Within PBEsol, Ti2InN (P63/mmc) (under an applied pressure of 9 GPa) is found to have a volume change of -5.149 %.
Within PBE, CuCdS2 (P-4m2) (under an applied pressure of 2 GPa) is found to have a volume change of -2.869 %.
Within PBEsol, TaNb2P3 (I4/mmm) (at 8 GPa) is found to have a volume change of -3.971 %.
GeSiCSn (P3m1) (under an applied pressure of 2 GPa) was studied in rev-vdW-DF2, where its volume change equals -2.822 %.
Within rev-vdW-DF2, InScAsCl (R3m) (at 4 GPa) is found to have a volume change of -12.30 %.
ZrHfO4 (P4/mmm) (under an applied pressure of 5 GPa) was studied in PBEsol, where its volume change equals -1.835 %.
MgZnSn2O6 (R3) (at 4 GPa) was studied in PBEsol, where its volume change equals -2.418 %.
Within PBEsol, SrAl2ZrO6 (R32) (under an applied pressure of 8 GPa) is found to have a volume change of -3.879 %.